First-principles data

* Au3F8 (P2_1/c): r2SCAN+rVV10 bulk modulus K 33 GPa
* AlPd3Sr2Si4 (P-4m2): r2SCAN atomic volume 18.7 Å^3/atom
* SrMn3(P2O7)2 (P21/c): r2SCAN+U elastic stiffness constant C46 -3.3 GPa
* Cs2NaCmF6 (Fm-3m): r2SCAN ΔE to next VB (same spin) 0.00 eV, energy spacing ΔE between the α- and β-spin valence-band tops 2.62 eV
* MAX-phase Nb2GeC: r2SCAN bulk modulus K 206 GPa
* ZnSr3Ba4 (P4/mmm): r2SCAN (remark: metallic, and in good metals electrons carry most of the heat) Pugh's ratio B/G 1.74, longitudinal sound velocity vL 2.53 km/s, transverse elastic wave velocity vt 1.45 km/s, average acoustic velocity 1.61 km/s, Debye temperature θD 126 K, minimal lattice thermal conductivity (k_min) 0.21 W/(m K)
* LuB6O12H3 (R3c): HSE06 calculated bandgap energy 7.92 eV
* Hg2RbCsF8 (I-4): r2SCAN distance to the convex hull 8 meV per atom, atomization energy per atom 2.70 eV per atom, ρ_calc 5.95 g cm⁻³, formation energy per atom including spin-orbit coupling -1.926 eV per atom
* Ta2CaO6 (C2/m): r2SCAN bulk modulus K 108 GPa
* Bi2Au2Ba3 (C2/m): r2SCAN+rVV10 DOS at the Fermi level (SOC included) 0.45 per eV per atom
* TiNpAgO6 (P-31c): r2SCAN shifted to the HSE06 gap+SOC refractive index at 589 nm (E ⊥ c) 2.61, index of refraction along c at a wavelength of 589 nm 2.89
* TiBi2O5 (C2/c): r2SCAN zz component of the Ti electric-field-gradient tensor in its principal axis system -2.04 ×10²¹ V/m², titanium electric field gradient (EFG) asymmetry parameter 0.48, Ti quadrupolar coupling magnitude 12.2 MHz, maximum titanium nuclear quadrupole resonance (NQR) frequency 2.55 MHz
* CsOsC3O3Cl3 (P21/c): r2SCAN shifted to the HSE06 gap lowest photon energy with direct absorption coefficient α_dir ≥ 1 μm⁻¹ 5.09 eV, calculated offset of the absorption onset above the band gap 0.00 eV, lowest photon energy with direct absorption coefficient α_dir ≥ 10 μm⁻¹ 5.14 eV, 589 nm absorption coefficient due to k-conserving transitions 0.00 per μm, ideal solar cell efficiency for a 0.5 μm thick absorber with direct absorption only 0.0 %
* Rh3MnCa2As4 (P-4m2): HSE06 calculated bandgap energy 0.00 eV
* NpMnBr5 (C2/c): r2SCAN+U volume magnetization μ0M 0.39 T
* V4O13As2 (P1): HSE06 calculated direct gap Eg^dir 2.83 eV